1. VNbO4 (space group Cmmm, no. 65): DFT (r2SCAN) electronic DOS in a window of about ±0.2 eV centered on the Fermi energy 0.403 states/eV per atom, spin polarization near the Fermi level 82.83 %, highest spin moment of any atom 1.341 μ_B
2. titanium orthosilicate (space group Cmmm, no. 65): MACE-MPA-0 (machine-learned potential) atomic volume 9 A^3/atom
3. 1T-SnSSe, +0.5% biaxial strain in the (0001) plane: DFT (LDA) average electron effective mass 0.29 m₀
4. β-tin monosulfide (space group Cmcm, no. 63): DFT-PBEsol lattice constant a 4.035 Å, unit-cell parameter b 11.28 Å, cell length c 4.034 Å, D_calc 5.455 g/cc, mean nearest-neighbor separation 2.589 Å, shortest bond length from Sn to its first coordination sphere 2.589 Å [experiment: SnS (Pnma): density 5.08 g/cm³ (288 to 298 K)]